DFT results

OH-terminated α-cristobalite SiO2(101) with 4.9 OH nm⁻² as single silanols, reaction O-Si(SiCl3)Cl2* + H2O2 → O-Si(SiCl3)Cl(OOH)* + HCl (co-reactant's ligand exchange; following O-H* + Si2Cl6 → O-Si(SiCl3)Cl2* + HCl; the grafted Si is bonded to one O of the surface; SiCl3 = trichlorosilyl), calculated in a cell of 1.63 square nanometers; HSE06-D3(BJ)//r2SCAN+rVV10; theoretical thin-slab band gap including surface states before the reaction 6.80 eV; slab HOMO energy vs. vacuum before reaction -8.32 eV; position of the initial slab's lowest empty electronic state relative to E_vac -1.52 eV; theoretical E_LUMO − E_HOMO of the thin slab after the step (surface states counted, any volatile product removed) 6.25 eV; vacuum-aligned highest occupied eigenvalue of the slab in the final state without any gas-phase product -8.23 eV; lowest unoccupied energy level of the product slab with respect to vacuum, without any gaseous by-product -1.98 eV
monoclinic zirconium dioxide, substitutional Sr on the Zr site (SrZr), charge -1, spin 1/2, about C1 symmetry, nucleus: O with 1 O at 2.09 Å and 4 Zr at 2.20 to 2.44 Å, 2.09 Å from the atom with the most spin; PBEsol on HSE06 geometries (remark: this charge is never the stable one); ¹⁷O isotropic hyperfine coupling constant -58.2 MHz; ¹⁷O anisotropic hfi parameter (A∥ − a)/2 -61.3 MHz; electric quadrupole interaction constant eQV_zz/h of O-17 -5.78 MHz; Voronoi spin population of the atom 0.393 electrons
bare wurtzite ZnO(10-10), ordered monolayer of the carboxylic acid C3H6O2 (R-COOH → RCOO* + H*, R = ethyl, H* on a surface anion), 3.98 molecules per nm², 2 per cell; rev-vdW-DF2 (remark: this kind of calculation missed its lab check); monolayer thickness d between the uppermost atoms of the uncoated substrate and of the molecules, neglecting H 4.3 Å
amorphous Ga-Zn oxide (Ga:Zn = 1:5), O atom (neighbours Zn at 1.94 Å (which has 4 O), Zn at 2.01 Å (4 O), Zn at 2.02 Å (4 O), Zn at 2.03 Å (4 O)), defect-free, quenched sample 4, 1 eV broadening, energy scale calibrated to ZnO's measured peak; r2SCAN with a full core hole (remark: such values missed their lab check; a learned potential made the glass); oxygen K-edge XAS onset (0.25 Mb cross-section threshold) 531.79 eV; E_centroid (O K-edge XAS, 528–548 eV) 538.82 eV; 1st peak energy in O K-XANES (of 3 peaks) 533.8 eV; E_peak (O K-edge XAS, 2nd of 3 peaks) 538.8 eV; O K-edge photoabsorption peak location (no. 3 of 3) 542.4 eV
a shorted capacitor of polar (Pca21) Hf0.5Zr0.5O2 (001) between Ti-ended TiN(111) electrodes, 8 cation planes thick, ordered alloy, rock-salt TiN strained to fit the film, abrupt single-domain model, polarization counted from cubic fluorite, with Zr in place of all the outermost cations at its top interface, polarized away from the top interface; PBEsol on r2SCAN+rVV10 geometries (remark: not checked against measurements; the film became distorted at an interface; the reference film became distorted at an interface); n-type Schottky barrier shift at the top interface with respect to the stoichiometric case 0.05 eV
ruthenium(0001) carrying a quarter monolayer of oxygen in hcp hollows, (2×2), band of the antisymmetric N-C stretch of CH3 bonded to N (mixed with the rock of CH3 bonded to N; the lower in wavenumber of 2 such; one mode per cell) at the reacting site after the step Hf(NMe2)4 → Hf(NMe2)3* + NMe2*, cell covering 1.0 square nanometres; rev-vdW-DF2 (remark: the product may have lower forms); mean length of the bonds involved in the stretch 1.479 Å
layered hexagonal phase of ZnO with a cadmium cation fraction of 25%, constrained to stay flat, +2% biaxial strain relative to the wurtzite phase's (0001) plane, one Zn36Cd12O48 SQS cell; r2SCAN+rVV10 (remark: the same calculation in HSE06 missed its lab check); theoretical E_gap (counting any defect levels) 0.96 eV
MgZn7Se8 (F-43m), Na on Zn's site, an ordered alloy, on the 24g site with 4 Se neighbours at a mean 2.46 Å; r2SCAN with HSE06 band edges (remark: such peaks were too low in GaN; this method missed its lab check on levels); vertical emission energy for radiative electron capture by the 0 state 1.55 eV
c-boron nitride, complex of substitutional C on the B site and substitutional C on the B site (CB–CB), charge -1, spin 1/2, about C1 symmetry, nucleus: B with 4 N at 1.55 to 1.61 Å, 2.65 Å from the atom with the most spin; r2SCAN on HSE06 geometries (remark: this charge is never the stable one); Voronoi spin population of the atom 0.017 electrons
zinc-blende gallium(III) arsenide (F-43m, #216), substitutional Cl on the As site (ClAs), defect charge of +2; HSE06 (partly with r2SCAN force constants) + T-matrix (remark: not checked against measurements; the defect's scattering is probably a little low; a charged defect's resonance can depend on the cell's size; rough, as a distortion around the defect is nearly unstable); minimum resonant phonon-scattering frequency, sharp or broad, from the phase shifts δ(ω) 1.4 THz
Si0.5Ge0.5(100)-(2×1), with one H on each dimer atom, band of the antisymmetric deformation of CH3 bonded to C (mixed with the scissor of CH2 bonded to C and N; antisymmetric deformation of CH3 bonded to N; 8 modes per cell) at the reacting site after the step Si-H* + Hf(NEtMe)4 → Si-Hf(NEtMe)3* + HNEtMe, 1.2 nm² cell; rev-vdW-DF2 (remark: not checked against measurements; one random arrangement of the alloy; the product may have lower forms); IR intensity per cell with the field normal to the surface 10 km/mol
Si(111) with every top Si atom bearing a single H, etch step (*Si)SiI3 + I(g) → *Si• + SiI4(g) (I• breaking the last Si-Si back bond; once the site has reacted with 2 HI), simulation cell with a 1.15 nm² cross-section parallel to the surface; rev-vdW-DF2//r2SCAN+rVV10 (remark: not checked against measurements; its electronic state is in doubt; other bonds change too; without the halogen atom's spin-orbit coupling); ΔE_r from isolated reactants to desorbed products -1.44 eV
tetragonal GaAlSb2 (P-4m2, #115), substitutional Pd on the Ga site (PdGa), atomically ordered alloy; DD-RSH-CAM (remark: a lower state may be missing; a further charge may be stable); q_max (stable charge states) 0.00 e
amorphous indium-zinc oxide (1:1 In:Zn), O atom (bonded to 3 In and 1 Zn; 2.71 Å from the defect) at an O vacancy holding two H (charge +2; as one H on metal and a hydroxyl; the missing O was bonded to 2 In and 2 Zn; nearest metals Zn at 1.9 Å, In at 2.1 Å, Zn at 2.6 Å, In at 3.0 Å and In at 3.6 Å); LAK on r2SCAN geometries (remark: such values missed their lab check; a learned potential made the glass); C_Q(¹⁷O) -1.25 MHz
S_C with added H near the interface of SiO2 on the 4H polytype of SiC, (11-20) face, depth 2.2 Å in 4H-SiC, interface 1; r²SCAN (remark: one site in one model; shallow levels aren't counted); most stable defect charge state at the valence-band edge of 4H-SiC 1 e; stable charge state for E_F at the 4H-SiC conduction band minimum -1 e
amorphous indium-zinc oxide (1:2 In:Zn), Zn atom (bonded to 4 O; 3.88 Å from the defect) at interstitial H (charge -1; as H on metal; nearest metals In at 1.8 Å, Zn at 1.9 Å, Zn at 2.1 Å, In at 2.9 Å and In at 2.9 Å); HSE06 on r2SCAN geometries (remark: such values missed their lab check; a learned potential made the glass; usually not the lowest form at this charge); ⁶⁷Zn quadrupole coupling C_Q (eQV_zz/h) 22.7 MHz